Computed values

Calculations on Ti₂N (dititanium nitride) (space group P4₂/mnm, #136) (anti-rutile-type structure, in shear on (010) along [001], other stresses relaxed) with r2SCAN yield a Ti-N bond length (most elongated bond of this type) under a shear strain of 17.5% of 2.167 angstrom, a Ti-N bond length (most elongated bond of this type) under a shear strain of 18.4% of 2.170 angstrom, a Ti-N bond length (most elongated bond of this type) under a shear strain of 19.2% of 2.163 angstrom and a Ti-N bond length (most elongated bond of this type) under a shear strain of 21% of 2.159 angstrom.